We ran r2SCAN ΔSCF on r2SCAN+rVV10 geometries on a surface Zr atom (bonded to 6 O, and to I of the adsorbate; 1.3 Å below the adsorbate-free surface's top heavy atom) beside reacted HI (split into I (on Zr) and H (on O)) on bare, unpassivated (-111) surface of the monoclinic polymorph of ZrO2 (adsorption density 0.75 nm⁻²) (remark: its lab check passed, but had no case like this; other products may be lower; less sure for a transition metal in a compound) and found that its core-level Zr 3d5/2 binding-energy shift (relative to the substrate's own line) is -0.05 eV, its initial-state part of the Zr 3d5/2 shift (relative to the substrate's own line) is 0.03 eV and its final-state (screening) part of the Zr 3d5/2 shift (relative to the substrate's own line) is -0.08 eV.